Calculated properties

Formula & Theory & Remark & Reaction energy with each species adsorbed separately [eV] \\
\hline
HCN(a) → CH(a) + N(a) on the Ru(10-15) facet & RPBE//rev-vdW-DF2 & not checked against measurements & -0.49 \\